- wurtzite GaN (P63mc), vacancy-iron pair (V(N)–Fe(Ga)), charge +1, spin 5/2, about Cs symmetry, nucleus: Ga with 4 N at 1.94 to 1.97 Å, 3.18 Å from the atom with the most spin, mean of 2 alike: PBEsol on HSE06 geometries (remark: the isotropic part lacks core polarization) Fermi contact term for ⁶⁹Ga 11.5 MHz, dipolar hyperfine coupling T(⁶⁹Ga) (A∥ = A_iso + 2T) 1.40 MHz